Simulation summary

2×1-reconstructed silicon (001) surface passivated with hydrogen, reaction SnCl2(g) + H* → SnHCl2* (insertion in a surface bond) at a surface Si atom, in-plane supercell area of 2.36 nm² / transition-state theory on HSE06-D3(BJ)//r2SCAN+rVV10 with a ωB97M-V cluster correction (remark: not checked against measurements) / log_10 r for barrier crossing from the gas phase (r in s⁻¹ per unoccupied site, p = 1 Torr, T = 400 °C) -5.9 / log_10 r for barrier crossing from the gas phase (r in s⁻¹ per unoccupied site, p = 1 Torr, T = 600 °C) -4.1 / log_10 r for barrier crossing from the gas phase (r in s⁻¹ per unoccupied site, p = 1 Torr, T = 800 °C) -3.0 / log_10 r for barrier crossing from the gas phase (r in s⁻¹ per unoccupied site, p = 1 Torr, T = 1000 °C) -2.1 / log10 k for the surface reaction of the adsorbed reactant (k in s⁻¹, 400 °C) 0.9 / log10 k for the surface reaction of the adsorbed reactant (k in s⁻¹, 600 °C) 3.6